{"formula": "zirconium(IV) silicate (ZrSiO4)", "sg": "I41/amd", "case": "substitutional nitrogen impurity at the oxygen site complexed with a substitutional phosphorus impurity at the silicon site, charge -2, atom: P with 1 N at 1.57 Å, 2 O at 1.63 Å and 1 Si at 2.30 Å, part of the defect", "xc": "DFT-r2SCAN", "P Bader charge q (ground state) [e]": 2.21}
{"formula": "trinickel aluminide (Ni3Al)", "sg": "Pm-3m", "case": "interstitial phosphorus (P_i) diffusion, on the way P takes a site of Ni and pushes that atom out, at the highest saddle for diffusion in three dimensions, P next to 5 Ni and 2 Al, host Ni displaced off the lattice sites", "xc": "DFT-r2SCAN", "remark": "run without spin, though r2SCAN would give the crystal moments", "partial charge on phosphorus from Bader analysis [e]": -0.68, "V_Bader(P) [Å^3]": 13.6}
{"formula": "4H-SiC", "sg": "P63mc", "case": "P on Si's site next to Ti on Si's site, 4H polytype, charge +1, on the Si site with 4 C at 1.88 to 1.89 Å, atom: P with 4 C at 1.78 to 1.83 Å, part of the defect", "xc": "DFT-r2SCAN", "P Bader charge q (ground state) [e]": 2.39}
{"formula": "zinc-blende GaP", "sg": "F-43m", "case": "Mg on Ga's site next to interstitial H, charge 0, atom: P with 1 H at 1.41 Å and 3 Ga at 2.37 to 2.38 Å, 1.4 Å from the defect", "xc": "DFT-r2SCAN", "P Bader charge q (ground state) [e]": -0.06, "defect-induced change in the Bader charge on phosphorus [e]": 0.74}